Formula, Space group, Case, Method, Remark, Result, observed
Mn2PtPd5, P4/mmm, -, r²SCAN, -, DOS near EF (about ±0.2 eV) 0.809 states/eV per atom; spin polarization ratio near the Fermi energy -22.52 %; max. atomic spin moment ms 4.152 μ_B, -
PdNiSi2, P2_1/m, (001) plane strained biaxially by -1%, GGA-PBE, -, DOS near EF (about ±0.2 eV) 0.341 states/eV per atom; E_strained − E_unstrained 2.122 meV per atom; mean in-plane stress σ∥ (positive = tensile) -2.478 GPa, -
hcp Pd, -, "+2.25% shear, axes [1-100] and [0001]", r²SCAN, -, DOS near EF (about ±0.2 eV) 2.207 states/eV per atom; average Fermi velocity 2.362 10⁵ m/s; E_strained − E_unstrained 0.702 meV per atom; τ_shear 0.625 GPa, -
Ag5CuSn2, Pmm2, under uniaxial strain of +2.4% in the [100] direction, GGA-PBE, -, DOS near EF (about ±0.2 eV) 0.272 states/eV per atom; E_strained − E_unstrained 2.135 meV per atom; uniaxial normal stress (compression negative) 1.482 GPa, -
MnVAs2Br2, Pm, at 0.5 GPa, GGA-PBE, doubtful, DOS near EF (about ±0.2 eV) 0.395 states/eV per atom; spin polarization ratio near the Fermi energy 10.54 %, -
Na4CdTl3, P-4m2, (100) plane strained biaxially by -2%, GGA-PBEsol, -, DOS near EF (about ±0.2 eV) 0.268 states/eV per atom, -
V3S2Se4, -, 2D form, GGA-PBEsol, -, DOS near EF (about ±0.2 eV) 0.551 states/eV per atom; spin polarization ratio near the Fermi energy -17.91 %; max. atomic spin moment ms 0.599 μ_B, -
FeCl2, R-3m, +1.5% biaxial strain in the (0001) plane, LDA (VWN), -, DOS near EF (about ±0.2 eV) 0.914 states/eV per atom; average Fermi velocity 1.235 10⁵ m/s; spin polarization ratio near the Fermi energy -100 %; max. atomic spin moment ms 3.499 μ_B, "unstrained FeCl2 (hexagonal, R-3m): ordered moment 4.4 μB (for Fe, neutron diffraction)"
NbAlB4, Pmmm, "ε_biax = +2.4% in the (100) plane, all other strains zero", DFT-LDA, -, DOS near EF (about ±0.2 eV) 0.236 states/eV per atom, -
HgZn, R-3m, -, GGA-PBE, -, DOS near EF (about ±0.2 eV) 0.334 states/eV per atom; average Fermi velocity 13.23 10⁵ m/s, -
CoAgCu6, P4/mmm, (001) plane strained biaxially by -3%, GGA-PBE, doubtful, DOS near EF (about ±0.2 eV) 0.614 states/eV per atom; mean in-plane stress σ∥ (positive = tensile) -4.709 GPa, -
WC-type VN, -, -, LAK, doubtful, DOS near EF (about ±0.2 eV) 0.096 states/eV per atom, -
Pd3Cu, Cmmm, on the lattice of Ni3Cu, DFT-LDA, -, DOS near EF (about ±0.2 eV) 0.748 states/eV per atom, -
layered perovskite Sr2MoO4, I4/mmm, at 4 GPa, DFT-LDA, -, DOS near EF (about ±0.2 eV) 0.338 states/eV per atom, -
HfRuTiN3, Imm2, -, GGA-PBEsol, -, DOS near EF (about ±0.2 eV) 0.383 states/eV per atom, -
TaNbN2, P-6m2, (0001) plane strained biaxially by -2%, DFT-LDA, -, DOS near EF (about ±0.2 eV) 0.182 states/eV per atom; average Fermi velocity 3.992 10⁵ m/s, -
Pt7Cu, Fm-3m, -, GGA-PBEsol, -, DOS near EF (about ±0.2 eV) 1.260 states/eV per atom; isotropic shear modulus μ (Hill approximation) 89.53 GPa; Young's modulus (Voigt–Reuss–Hill average) 242.3 GPa; single-crystal elastic constant C11 365.0 GPa; single-crystal elastic constant C12 230.3 GPa; single-crystal elastic constant C44 108.3 GPa, -
Ni6SiS2, I4mm, on the lattice of Ni6SiSe2, GGA-PBE, -, DOS near EF (about ±0.2 eV) 0.622 states/eV per atom, -
Pd4SiGe3, Pm, at 10 GPa, r²SCAN, -, DOS near EF (about ±0.2 eV) 0.227 states/eV per atom, -
ZrVMn, Imma, fixed ZrNbMn cell, r²SCAN+rVV10, doubtful, DOS near EF (about ±0.2 eV) 0.663 states/eV per atom; spin polarization ratio near the Fermi energy 23.60 %; max. atomic spin moment ms 3.025 μ_B, -
HfZrC2, R-3m, (11-20) plane strained biaxially by +1.6%, WC, -, DOS near EF (about ±0.2 eV) 0.151 states/eV per atom; average Fermi velocity 5.924 10⁵ m/s, -
CrPd3, R-3m, -, GGA-PBE, not the ground state, DOS near EF (about ±0.2 eV) 1.218 states/eV per atom; average Fermi velocity 3.147 10⁵ m/s; spin polarization ratio near the Fermi energy 24.53 %; max. atomic spin moment ms 1.044 μ_B, -
Ca3Hf3Al2C2, P-4m2, under uniaxial strain of +0.5% in the [110] direction, GGA-PBE, -, DOS near EF (about ±0.2 eV) 0.342 states/eV per atom; E_strained − E_unstrained 0.248 meV per atom; uniaxial normal stress (compression negative) 0.805 GPa, -
W2VGe2Si4, C2/m, -, WC, -, DOS near EF (about ±0.2 eV) 0.320 states/eV per atom, -
In4P3Cl3, P-1, (001) plane strained biaxially by +2%, optB88-vdW, -, DOS near EF (about ±0.2 eV) 0.387 states/eV per atom; E_strained − E_unstrained 4.095 meV per atom; mean in-plane stress σ∥ (positive = tensile) 1.158 GPa, -
Ti2MoVSi4, Pmm2, -, GGA-PBEsol, -, DOS near EF (about ±0.2 eV) 0.593 states/eV per atom, -
TaNb3, Fm-3m, -, r²SCAN, -, DOS near EF (about ±0.2 eV) 1.412 states/eV per atom; average Fermi velocity 5.488 10⁵ m/s, -
NbSbBr, R3m, -, optB88-vdW, -, DOS near EF (about ±0.2 eV) 0.771 states/eV per atom; average Fermi velocity 3.226 10⁵ m/s, -
PbPtCo2O4, P2/m, -, r²SCAN, -, DOS near EF (about ±0.2 eV) 0.202 states/eV per atom, -
ReMoS2Te2, P3m1, -0.8% biaxial strain in the (0001) plane, GGA-PBEsol, -, DOS near EF (about ±0.2 eV) 0.412 states/eV per atom, -
InVTe4, P-6m2, -, vdW-DF-cx, -, DOS near EF (about ±0.2 eV) 0.782 states/eV per atom; spin polarization ratio near the Fermi energy 6.03 %; max. atomic spin moment ms 1.346 μ_B, -
B2 NiMn, Pm-3m, "+3% shear, axes [001] and [110]", rSCAN, -, DOS near EF (about ±0.2 eV) 0.535 states/eV per atom; spin polarization ratio near the Fermi energy -40.62 %; max. atomic spin moment ms 3.831 μ_B; E_strained − E_unstrained 4.126 meV per atom; τ_shear 3.464 GPa, -